Calculated properties

We ran DFT (LDA) on K2PtP2 (potassium platinum phosphide) in Cmcm, #63 and found that its ΔEf is -0.55 eV/atom.

We ran SCAN on MgLaCu2Ge2 (magnesium lanthanum copper germanide) in P-3m1, #164 (remark: doubtful: it includes the strain energy of another functional's geometry) and found that its ΔEf is -0.57 eV/atom.